Simulation summary

| Formula | Case | Method | Remark | Result |
|---|---|---|---|---|
| Hf-site Al in the TiN(111)/o-phase Hf₀.₅Zr₀.₅O₂/TiN(111) capacitor enriched in O by 5.6 atoms/nm² | o-phase Hf₀.₅Zr₀.₅O₂, distance to outer electrode plane 3.1 Å (interface 1), site CN = 7 (O), 6.3×10¹³ cm⁻² | r2SCAN | one site in one model | Bader charge transfer from defect to electrode, in electrons gained by the electrode -0.39; closest-neighbor bond length of the Al atom, to O 1.83 Å; qB(Al), the net Bader charge 2.58 e |
| interstitial O in a stack of monoclinic HfO2(010) between Mo(110) electrodes with 5.6 more O per nm² | 3.8 Å from the electrode's outer plane at interface 1, in the monoclinic HfO2, 9.4×10¹³ per cm² | r2SCAN | one site in one model; the defect moves or rebonds away from this site | Bader charge transfer from defect to electrode, in electrons gained by the electrode -0.96; qB(O), the net Bader charge -1.34 e; closest-neighbor bond length of the O atom, to Hf 2.07 Å |
| interstitial O in a stack of monoclinic ZrO2(010) between TiN(001) electrodes | 2.0 Å from the electrode's outer plane at interface 1, 9.2×10¹³ per cm² | PBEsol | one site in one model; the defect moves or rebonds away from this site | Bader charge transfer from defect to electrode, in electrons gained by the electrode -0.68; qB(O), the net Bader charge -1.30 e |
| O vacancy in TiN(001)/a-Al₂O₃/TiN(001) | in a-Al₂O₃, 3.8 Å from the outermost atomic plane of the electrode at interface 1, coordinated by 3 Al, 8.6×10¹³ cm⁻² | HSE06 | one site in one model; unstable Bader basins | Bader charge transfer from defect to electrode, in electrons gained by the electrode 0.01 |
| interstitial hydrogen in a stack of amorphous Al₂O₃ sandwiched between Mo(110) electrodes | z = 9.0 Å from the electrode's outer plane, interface 2, within a-Al₂O₃, 8.9×10¹³ cm⁻² | LAK | one site in one model; unstable Bader basins | Bader charge transfer from defect to electrode, in electrons gained by the electrode 0.38; qB(H), the net Bader charge 0.63 e |
| interstitial O in a stack of monoclinic HfO2(010) between W(110) electrodes | 1.7 Å from the electrode's outer plane at interface 1, 9.4×10¹³ per cm² | PBEsol | one site in one model | Bader charge transfer from defect to electrode, in electrons gained by the electrode -0.88; qB(O), the net Bader charge -1.27 e |
| H on O's site in a stack of amorphous Al2O3 between Ru(0001) electrodes | 1.1 Å from the electrode's outer plane at interface 1, at a site bonded to 2 Al + 1 Ru, 10.5×10¹³ per cm² | r2SCAN | one site in one model; the defect moves or rebonds away from this site | Bader charge transfer from defect to electrode, in electrons gained by the electrode 0.91; closest-neighbor bond length of the H atom, to Ru 1.81 Å; qB(H), the net Bader charge -0.32 e |
| O vacancy in a stack of amorphous HfO2 and amorphous SiO2 between TiN(001) electrodes with 1.7 more O per nm² | 2.0 Å from the electrode's outer plane at interface 2 (with the amorphous SiO₂), at a site bonded to 1 Si + 1 Ti, 8.6×10¹³ per cm² | HSE06 | one site in one model | Bader charge transfer from defect to electrode, in electrons gained by the electrode 0.23 |
| O_i in the W(110)/a-Al₂O₃/W(110) stack with 6.2 excess O per nm² | 1.4 Å from the outermost electrode layer at interface 1, areal density 8.8×10¹³ cm⁻² | r2SCAN | one site in one model | Bader charge transfer from defect to electrode, in electrons gained by the electrode -1.04; closest-neighbor bond length of the O atom, to W 2.06 Å; qB(O), the net Bader charge -1.25 e |
| O vacancy in a stack of monoclinic HfO₂(001) sandwiched between Ti₃AlC(001) electrodes | 2.0 Å from the outermost atomic plane of the electrode at interface 1, coordinated by 2 Hf and 1 Ti, 7.5×10¹³ cm⁻² | r2SCAN | one site in one model | Bader charge transfer from defect to electrode, in electrons gained by the electrode 0.19; shortest Ti-Hf distance across the vacancy 3.15 Å |
| Si substituting for Hf in a TiN(001)/monoclinic HfO₂(010)/TiN(001) stack carrying 3.7 extra O atoms per nm² | distance to the outermost electrode plane 3.6 Å, interface 1, in HfO₂ (monoclinic), coordination 6 O, sheet density 9.4×10¹³ cm⁻² | PBEsol | one site in one model | Bader charge transfer from defect to electrode, in electrons gained by the electrode 0.09; qB(Si), the net Bader charge 3.21 e |
| vacancy on an O site in an W(110)/a-SiO₂/W(110) stack enriched by 1.8 O atoms per square nanometre | 1.7 Å from the outermost atomic plane of the electrode at interface 1, coordinated by 1 Si and 2 W, 8.8×10¹³ cm⁻² | PBEsol | one site in one model | Bader charge transfer from defect to electrode, in electrons gained by the electrode 0.39 |
| O site occupied by Cl in a stack of amorphous HfO₂ between two TaN(001) contacts | 2.0 Å from the outermost atomic plane of the electrode at interface 1, coordinated by 3 Hf and 1 Ta, 8.0×10¹³ cm⁻² | HSE06 | one site in one model | Bader charge transfer from defect to electrode, in electrons gained by the electrode 0.36; qB(Cl), the net Bader charge -0.73 e |
| oxygen vacancy in Pt(111)/amorphous ZrO₂/Pt(111) capacitor stack | 2.1 Å from the outermost atomic plane of the electrode at interface 2, coordinated by 1 Pt and 3 Zr, 9.9×10¹³ cm⁻² | PBEsol | one site in one model | Bader charge transfer from defect to electrode, in electrons gained by the electrode 0.89 |
| Nb replacing Hf in amorphous HfO₂ between ruthenium (0001) electrodes | 2.5 Å from the outermost atomic plane of the electrode at interface 1, coordinated by 5 O and 3 Ru, 10.5×10¹³ cm⁻² | r2SCAN | one site in one model | Bader charge transfer from defect to electrode, in electrons gained by the electrode 0.00; closest-neighbor bond length of the Nb atom, to O 1.95 Å; qB(Nb), the net Bader charge 2.29 e |
| H on O's site in a stack of orthorhombic Hf0.5Zr0.5O2 between W(001) electrodes with 6.0 more O per nm² | 1.2 Å from the outermost atomic plane of the electrode at interface 1, coordinated by 1 W and 2 Zr, 7.5×10¹³ cm⁻² | LAK | one site in one model; the defect moves or rebonds away from this site; includes another atom's leaving its site | Bader charge transfer from defect to electrode, in electrons gained by the electrode 0.44; qB(H), the net Bader charge -0.56 e |
| C on O's site in a stack of amorphous Al2O3 between TaN(001) electrodes with 4.8 more O per nm² | 2.1 Å from the electrode's outer plane at interface 1, at a site bonded to 2 Al + 1 Ta, 8.0×10¹³ per cm² | LAK | one site in one model | Bader charge transfer from defect to electrode, in electrons gained by the electrode -0.30; qB(C), the net Bader charge -1.89 e |